compound & symmetry & case & method & remark & result \\
\hline
zinc-blende GaSb & F-43m & Sb on Ga's site, in its lowest form at each charge & DD-r2SCAN & not checked against measurements & transition level above valence band (+2/+1) 0.26 eV; pressure coefficient of the transition level's height above the valence band (+2/+1) 6 meV/GPa; pressure coefficient of the transition level's depth below the conduction band (+2/+1) 139 meV/GPa \\
gaseous CrO2(OEt)2 & - & name: diethoxodioxochromium & binary-encounter-Bethe (BEB) theory on Hartree-Fock orbitals with an ωB97M-V threshold & not checked against measurements; its ionization threshold is unsure & peak total electron-impact ionization cross section 17.8 Å²; electron energy at the peak of the ionization cross section 92 eV \\
SH/H-terminated Ge(100)-(2×1), one of each per dimer, with all SH groups on the same side of the dimer row & - & reaction S-H* + AlMe3 → S-AlMe2* + CH4 (first ligand exchange), A = 1.28 nm² per surface cell & HSE06-D3(BJ)//r2SCAN+rVV10 & r2SCAN+rVV10 missed its lab check on barriers & activation barrier (from the adsorbed state) 0.59 eV; transition-state energy (relative to the separated reactants) -0.32 eV; reverse barrier (from the adsorbed products) 2.03 eV; overall barrier (largest rise from any state to a later one, desorption included) 0.59 eV \\
Co/Si-terminated CoSi(100) with one Co atom 0.9 Å below the surface replaced by Pd & - & - & RPBE on rescaled rev-vdW-DF2 geometries & the same calculation in rev-vdW-DF2 missed its lab check on pure metals & segregation energy (from the like site 4.3 Å deep, negative if this site is favored) -0.62 eV \\
the reaction Rh(C2H4)2(Cp)* → Rh(C2H4)2* + (Cp)* on Rh(111) precovered with 7.6 CO per nm² & - & 1.57 nm² cell & r2SCAN+rVV10//rev-vdW-DF2 & the same calculation in rev-vdW-DF2 missed its lab check on clean surfaces' barriers; any barrier to entering the layer is left out; DFT didn't follow the whole path; the slab's lower magnetic state isn't used & energy of the transition state relative to the gas-phase reactant -1.96 eV \\
wurtzite ZnO & P6$_{3}$mc & Li$_{\mathrm{Zn}}$–Si$_{\mathrm{Zn}}$ center, charge +1, Cs symmetry, local vibrational mode: the 2nd highest of 8 found about its light atoms, mainly a stretch of O-Si & DFT-r2SCAN & its lab check passed, but had no case like this; further local modes may be missing & isotope shift of the harmonic wavenumber (³⁰Si in place of ²⁸Si at the defect's Si) -12.1 cm-1; isotope shift of the harmonic wavenumber (¹⁸O in place of ¹⁶O at an O 1.66 Å from the defect's Si) -13.6 cm-1 \\
rutile GeO$_{2}$ & - & Rh$_{\mathrm{Ge}}$, overall spin moment 2 μB when the defect charge is +1, 1 μB when it is 0 & HISS & this method missed its lab check & transition level above valence band (+1/0) 0.87 eV; transition level below conduction band (+1/0) 4.17 eV \\
rutile TiO$_{2}$ & P4$_{2}$/mnm & Mo$_{\mathrm{Ti}}$, charge 0, spin 1, about C2h symmetry, nucleus: O with 2 Ti at 1.89 to 1.95 Å and 1 Mo at 2.05 Å, 2.05 Å from the atom with the most spin, mean of 2 alike & DFT-HSE06 & - & principal ¹⁷O hyperfine value (smallest in size) -0.44 MHz; principal ¹⁷O hyperfine value (middle in size) -0.56 MHz; principal ¹⁷O hyperfine value (largest in size) 6.47 MHz; core-polarization part of the isotropic ¹⁷O hyperfine coupling 2.06 MHz \\
MoBr$_{4}$* + H* → MoBr$_{3}$* + HBr* on Si-terminated Mo$_{5}$Si$_{3}$(110) & - & - & rev-vdW-DF2 & this method puts whole depositions too far uphill & reaction energy (each species adsorbed separately) -0.19 eV \\
gas-phase ligand exchange Ni(tmeda)Cl2 + SiH3N(CH3)2 → Ni(N(CH3)2)(tmeda)Cl + SiH3Cl & - & tmeda: tetramethylethylenediamine & collision-limit rate theory on r2SCAN-D4//ωB97X-D3(BJ) & not checked against measurements; no saddle was found, and the real rate may be far lower & log10 of an upper bound on the rate constant in cm³ molecule⁻¹ s⁻¹ (100 °C, high-pressure limit) -23.8; log10 of an upper bound on the rate constant in cm³ molecule⁻¹ s⁻¹ (200 °C, high-pressure limit) -20.9; log10 of an upper bound on the rate constant in cm³ molecule⁻¹ s⁻¹ (300 °C, high-pressure limit) -19.0; log10 of an upper bound on the rate constant in cm³ molecule⁻¹ s⁻¹ (400 °C, high-pressure limit) -17.7 \\
wurtzite GaN & P6$_{3}$mc & Fe$_{\mathrm{Ga}}$–V$_{\mathrm{Ga}}$ center, overall spin moment 2 μB when the defect charge is 0, 3 μB when it is -1 & HISS & the spin is unsure; may be a broken-symmetry spin state; from an extrapolated curve; such barriers missed their lab check, and real ones can be far lower & classical capture barrier from the configuration-coordinate curves (electron capture at charge 0) 0.77 eV; classical capture barrier from the configuration-coordinate curves (hole capture at charge -1) 0.60 eV \\
non-crystalline In–Ga–Zn oxide with [In]:[Ga]:[Zn] = 2:1:3 & - & O atom (bonded to 1 Ga and 3 Zn; to 4 Zn without the defect; 1.74 Å from the defect) at an O vacancy (charge +2; the missing O was bonded to 2 Ga and 1 Zn; nearest metals Ga at 1.4 Å, Zn at 2.2 Å, Ga at 2.5 Å, Zn at 2.7 Å and Zn at 2.8 Å) & HSE06 on r2SCAN geometries & such values missed their lab check; a learned potential made the glass; includes a lasting rearrangement of the glass & quadrupole coupling C_Q of ¹⁷O 5.04 MHz \\
the reaction cyclo[CCHCHCHCH]* → cyclo[CCCHCHCH]* + H* on Al-terminated D023-ZrAl3(110) & - & - & harmonic transition-state theory on r2SCAN+rVV10//rev-vdW-DF2 & the same calculation in rev-vdW-DF2 missed its lab check on barriers & log10 of the forward rate constant in s⁻¹ (200 °C) 4.2; log10 of the forward rate constant in s⁻¹ (300 °C) 5.6; log10 of the forward rate constant in s⁻¹ (400 °C) 6.7; log10 of the backward rate constant in s⁻¹ (300 °C, per site at unit coverages) 4.7 \\
a-InGaO (In:Ga = 2:1) & - & O atom (bonded to 2 In and 1 Ga at 1.85 to 2.23 Å), defect-free quenched configuration #5 & HSE06 on r2SCAN geometries & such values missed their lab check; a learned potential made the glass & quadrupole coupling C_Q of ¹⁷O 3.42 MHz \\
HfZrO4 & Pc & La on Zr's site next to Ti on Hf's site, polar orthorhombic phase, Hf and Zr in alternate (001) planes, charge -2, spin 1/2, about C1 symmetry, nucleus: Hf with 7 O at 2.05 to 2.27 Å, 3.56 Å from the atom with the most spin & DFT-HSE06 & - & net spin on the atom (in its Voronoi cell) 0.001 electrons; net d spin on the atom (in its PAW sphere) 0.001 electrons \\
one Se atom on free-standing monolayer h-BN with a four-atom hole (one N and its three neighbours) whose 6 rim atoms each carry one H & - & - & r2SCAN+rVV10 & barely checked against measurements & binding energy (at its deepest site, against the free atom, positive if bound) 0.72 eV; energy relative to an adatom on the pristine sheet (at its deepest site) -0.27 eV \\
a-GaZnO (Ga:Zn = 5:1) & - & 60 Ga atoms, defect-free quenched configuration #4 & HSE06 on r2SCAN geometries & such values missed their lab check; a learned potential made the glass & mean size of the quadrupole coupling C_Q of ⁷¹Ga (over all) 16.9 MHz; mean size of the quadrupole coupling C_Q of ⁷¹Ga (over the 31 bonded to 4 O) 18.5 MHz; mean size of the quadrupole coupling C_Q of ⁷¹Ga (over the 28 bonded to 5 O) 15.8 MHz \\
clean (110) surface of molybdenum & - & O atom (bonded to 3 Mo of the surface; one of 2 alike) of reacted SO2 (split into 2 × O (on Mo) and S (on Mo)), surface coverage 0.89 nm⁻² & r2SCAN ΔSCF on r2SCAN+rVV10 geometries & not checked against measurements; other products may be lower & core-level O 1s binding-energy shift (relative to O bonded to S in gaseous SO2, after adding the adsorbate-free surface's work function) -5.06 eV; initial-state part of the O 1s shift (relative to O bonded to S in gaseous SO2, after adding the adsorbate-free surface's work function) -0.61 eV; final-state (screening) part of the O 1s shift (relative to O bonded to S in gaseous SO2, after adding the adsorbate-free surface's work function) -4.45 eV \\
a-HfO$_{2}$ functionalized with OH at 6.7 groups/nm² & - & Cl atom (bonded to Si; accepting an H bond from O) of intact adsorbed SiMeCl3, surface coverage 0.84 nm⁻² & r2SCAN ΔSCF on r2SCAN+rVV10 geometries & its lab check passed, but had no case like this; one small patch, and a learned potential made the glass; at best metastable, as a reacted form is lower; a bond of the surface opens & core-level Cl 2p3/2 binding energy (from the vacuum level of the adsorbate-free surface, calibrated to one measured line) 204.33 eV \\
aqueous cleavage of the Si-Si bond of SiF3-SiH2CH3 (a cluster model of carbon-doped silicon) by F⁻ & - & extra explicit waters: 3, etchant: 1 M, mechanism: associative & DLPNO-CCSD(T)/CBS//B3LYP-D4 plus ωB97M-V/SMD solvation & this method missed its lab check; the change with temperature is unreliable & log10 of the Eyring rate per bond in s⁻¹ (80 °C, 1 mol/L of etchant) -3.3 \\
In-N cleavage TS with OH⁻ in water, In(OH)$_{2}$(H$_{2}$O)-NHIn(OH)$_{2}$(H$_{2}$O) cluster model of InN & - & 3 further explicit waters, etchant at 1 mol/L, hydrolysis; at this point: In-N breaks and H transfer & B3LYP-D4/C-PCM & - & In-N distance (bond to the leaving group) 2.900 Å; magnitude of the imaginary frequency 163 cm-1 \\
interstitial O near the interface of HfSiO4 on Si(001) & - & 0.8 Å into the Si from interface 2, the lower (001) face of Si against HfSiO4, bonded to 2 Si at charge 0, bonded to 1 Hf + 1 Si at charge -2, Fermi level at the VBM of Si, against O2 molecules & DFT-r2SCAN & one site in one model; includes a wider rearrangement of the stack; the defect moves or rebonds away from this site; its depth differs with its charge; not checked against measurements & formation energy (charge -2) -1.85 eV \\
gas-phase ion-pair formation e⁻ + MnEt(CO)5 → Mn(CO)5⁻ + C2H5⁺ + e⁻ & - & - & B2GP-PLYP-D3(BJ)//ωB97X-D3(BJ) & not checked against measurements; the double hybrid and the other functionals disagree & thermochemical threshold energy at 0 K 5.95 eV \\
bare Co(0001) & - & reaction AlMe* → Al* + Me* (further dissociation; following AlMe3 → AlMe2* + Me* and then AlMe2* → AlMe* + Me*; the grafted Al is bonded to three Co of the surface), 0.84 nm² cell & transition-state theory on r2SCAN+rVV10 & not checked against measurements & log10 of the rate constant of crossing the barrier in s⁻¹ (100 °C) -4.9; log10 of the rate constant of crossing the barrier in s⁻¹ (200 °C) -1.3; log10 of the rate constant of crossing the barrier in s⁻¹ (300 °C) 1.0; log10 of the rate constant of crossing the barrier in s⁻¹ (400 °C) 2.6 \\
reaction SiH* → H* + Si* on Si-terminated Mo3Si(110) precovered with 8.9 C per nm² & - & in-plane cell area 1.35 nm² & RPBE//rev-vdW-DF2 & not checked against measurements; the surface itself rearranges; the layer rearranges into a higher form than its reference, and a lower one may exist; an adsorbed atom has sunk below the surface; an adsorbed state may be short-lived; may include a further rebuilding of the surface & reaction energy (each species adsorbed separately) -0.21 eV \\
the reaction Ni(CO)4* → Ni(CO)3* + CO* on Si-terminated NiSi2(111) precovered with 2.6 N(CH3)2 per nm² & - & 1.15 nm² cell & rev-vdW-DF2 & this method missed its lab check on clean surfaces' barriers; an adsorbed state may be short-lived & activation barrier from the adsorbed reactant 0.96 eV \\
cubic BN & F$\bar{4}$3m & PKA on the B sublattice, [0.27 -0.77 1] knock-on in a 184-atom cell at 0 K, 4-fold coordinated by N, launched 48° from the vector to a bonded neighbour, initial line of flight passing 0.6 Å from the B atom 2.5 Å ahead & r2SCAN molecular dynamics & - & farthest excursion of the struck atom (after a recoil of 29.7 eV) 3.24 Å; farthest excursion of the struck atom (after a recoil of 32.6 eV) 3.35 Å; farthest excursion of the struck atom (after a recoil of 35.7 eV) 3.44 Å; farthest excursion of the struck atom (after a recoil of 42.8 eV) 3.55 Å; farthest excursion of the struck atom (after a recoil of 51.4 eV) 3.64 Å; farthest excursion of the struck atom (after a recoil of 61.6 eV) 3.72 Å \\
beta-Ga$_{2}$O$_{3}$ & - & Au$_{\mathrm{Ga}}$, 6-fold O-coordinated Ga site, mean distance 2.00 Å, total magnetic moment 0 μB for q = +2 and 1 μB for q = +1 & DFT-r2SCAN & such energies were too low in their lab check & vertical emission energy if radiative (electron capture at charge +2) 1.21 eV \\
bixbyite In2O3 & Ia-3 & Mg on In's site next to N on O's site, in its lowest form at each charge & DFT-r2SCAN & the pair may not be bound; its two charges lie on unlike sites or axes; not checked against measurements & transition level above valence band (+1/-1) 1.51 eV; pressure coefficient of the transition level's height above the valence band (+1/-1) -3 meV/GPa; pressure coefficient of the transition level's depth below the conduction band (+1/-1) 37 meV/GPa \\
Pt & Fm-3m & interstitial P, under 1 bar each of PH3 and H2, if no compound forms & DFT-r2SCAN & not checked against measurements; run without spin, though r2SCAN would give the crystal moments & log10 of the solubility in P atoms per host atom (100 °C) -5.7; log10 of the solubility in P atoms per host atom (400 °C) -3.0 \\
clean (110) surface of InP & - & reaction H2O(g) → OH* + H* (dissociative adsorption; OH goes to the In atom and H to the P atom) at two bonded surface atoms (bare In and bare P), in-plane supercell area of 1.47 nm² & r2SCAN+rVV10 & - & zero-point correction to the activation barrier (from the adsorbed state) -0.11 eV; zero-point correction to the transition-state energy (relative to the separated reactants) -0.03 eV; zero-point correction to the adsorption energy before reaction 0.09 eV; zero-point correction to the reaction energy (from the separated reactants to the product) -0.02 eV \\
BCl3 adsorbed on bare amorphous Al2O3 & - & coverage 0.90 per nm², reacted: split into BCl2 (on Al and O) and Cl (on Al), 1 B-Cl bond opened & HSE06-D3//r2SCAN+rVV10 & not checked against measurements; one small patch, and a learned potential made the glass; other products may be lower & reactive adsorption energy from the gas (negative if exothermic) -3.37 eV \\